Computed values

[r²SCAN+rVV10] tetragonal RbPdPSe4 (I4/mcm, #140): P–Se nearest-neighbor distance = 2.22 Å, Pd–Se nearest-neighbor distance = 2.45 Å, Rb–Se nearest-neighbor distance = 3.51 Å
[r2SCAN] NaSbO3 (Fd-3m): Sb–O nearest-neighbor distance = 1.98 Å, Na–O nearest-neighbor distance = 2.54 Å